First-principles data

compound  symmetry  system  theory  remark  E_vac − EF [eV]
Mn2VNb  -  (110) film, about 10 Å thick, with iron in place of the outermost manganese  DFT-r2SCAN  -  4.54
InCu5Au6  -  (001) film, roughly 13 Å in thickness, a {110} face of the cubic parent, outermost gold substituted with platinum  N12  -  4.73
Ni5Si  Pmmn  (001) surface plane, 9.8 Å thick  r2SCAN+rVV10  -  4.56
Mo4Ti  R-3m  (0001) surface plane, 4.5 Å thick  HLE17  -  3.97
NiFe5  C2/m  (010) surface plane, 10.9 Å thick  DFT-HSE06  not the ground state; doubtful  3.52
Ag3CaSr2  P-3m1  (10-10) surface plane, 13.9 Å thick  SOGGA  -  2.71
AlB2-type Ga2Ba  -  (11-20) surface plane, 8.7 Å thick  DFT-PBEsol  -  3.07
Sn2V  I4/mcm  (101) surface plane, 10.3 Å thick  DFT-r2SCAN  -  4.37
RhZn2Ga  P63/mmc  (0001) surface, 11.9 Å film  DFT-PBEsol  -  4.28
Nb3Ti3GeSi2  P-62m  (10-10) surface plane, 11.8 Å thick  DFT-r2SCAN  -  4.15
SnCu3  P63/mmc  (0001) surface plane, 8.5 Å thick  DFT-PBEsol  doubtful  4.60
Cu3Sc3SiGe2  P-62m  (10-10) surface plane, 22.2 Å thick  DFT (LDA)  -  3.30
V3Ag2S6Te  P-62m  (10-10) surface plane, 4.7 Å thick  DFT-PBEsol  -  4.89
SnInAu  F-43m  (110) surface plane, 7.0 Å thick  DFT-HSE06  -  4.30
AlCu2Ca  -  (11-20) film, about 10 Å thick, with gallium in place of the outermost aluminum  HSEsol  -  3.76
BaSi  Pnma  (010) surface, 4.1 Å film  DFT-r2SCAN  -  1.95